Computed values

compound & symmetry & system & functional & remark & result \\
\hline
Zr4N5(001) & C2/m, no. 12 & 20.4 Å film & rMS-RPBEl & - & DOS near E_F (about ±0.2 eV) 0.195 states/eV per atom \\
SnPt4(100) & I4/m, no. 87 & 9.4 Å film & r2SCAN & - & E_surf 1.48 J/m^2 \\
NiCuPt3Fe4 & Cm, no. 8 & - & r2SCAN & doubtful: it includes the strain energy of another functional's geometry & enthalpy of mixing ΔH_mix from the C2/m end members Fe4Pt3Ni2 and Fe4Pt3Cu2 -0.516 meV per atom \\
MgCu2P2O8 & C2 & neutral Cu vacancy (site 1 of 2), 52-atom cell & r2SCAN & - & largest single-site spin moment (m_max) 0.841 Bohr magnetons \\
TaCoTe5 & Cmcm & - & r2SCAN+rVV10 & - & DOS near E_F (about ±0.4 eV) 0.479 states/eV per atom \\
SrBaTe2 & R3m, no. 160 & - & PBEsol & - & elastic stiffness constant C13 21.13 GPa; elastic stiffness constant C33 67.57 GPa; elastic stiffness constant C44 21.87 GPa; Poisson's ratio from the Hill-averaged bulk and shear moduli 0.275; aggregate compressional wave velocity V_P 3.316 km s⁻¹; shear sound speed (polycrystalline) 1.848 km s⁻¹ \\
PdCs3H5 & P4/mbm, no. 127 & neutral vacant H site (VH) (6-fold site), 36-atom cell & PBEsol & - & total spin magnetic moment of the cell 0.928 Bohr magnetons; largest single-site spin moment (m_max) 0.020 Bohr magnetons \\
AlNi2Mg(110) & Fm-3m, no. 225 & 10.3 Å film & mBEEF & doubtful: it includes the strain energy of another functional's geometry & E_surf 1.53 J/m^2 \\
ZrTiN & Pmn21 & - & LDA & doubtful: it includes the strain energy of another functional's geometry & enthalpy of formation -1.67 eV per atom \\
Cu4As & I4/m, no. 87 & - & PBEsol+D3(BJ) & - & computed bandgap energy 0.00 eV \\
SrLaFeSnO6 & Pc & - & HSE06 & not the ground state & computed largest energy gap near the Fermi level 3.265 eV; computed E_LUMO − E_HOMO 3.265 eV; largest single-site spin moment (m_max) 4.178 Bohr magnetons \\
IrY2Si2 & - & film with its surfaces parallel to the (100) planes, about 13 Å thick (on the ordered crystal's own axes) & r2SCAN & - & DOS near E_F (about ±0.2 eV) 0.578 states/eV per atom \\